DFT results

crystal; method; shortest bond from adsorbate O to surface Rh [Å]; shortest bond from adsorbate C to surface Rh [Å]; longest O-C bond length within the adsorbate [Å]; C-C bond length within the adsorbate [Å]; C-F bond length within the adsorbate [Å]
CF2C(O)O adsorbed on Rh(100); rev-vdW-DF2; 2.10; 2.05; 1.32; 1.51; 1.36